Computed values

compound  case  functional  remark  shift of the electrostatic potential in the vacuum above relative to that in the vacuum below [V]
polar α-In2Se3-type monolayer In2S3 covered with a monolayer of ZrSe2  1×1 overlayer on a 1×1 polar layer strained to match it, going from the state polarized away from ZrSe2 to the state polarized toward it  optB86b-vdW  not checked against measurements; rough, as the gap is nearly or fully closed  2.837